Calculated properties

(110) surface of molybdenum with a 2×1 superstructure of oxygen in threefold hollows at half-monolayer coverage, surface Mo atom (bonded to O and 10 Mo, and to N of the adsorbate; 1.0 Å below the adsorbate-free surface's top heavy atom) beside intact adsorbed Sn(NMe2)4, adsorption density 0.89 nm⁻²; r2SCAN+rVV10; d(Mo–O): 2.19 Å; shortest Mo–Mo bond length: 2.56 Å; longest Mo–Mo bond length: 3.30 Å; distance from surface Mo to the bonded N atom of the adsorbate: 2.30 Å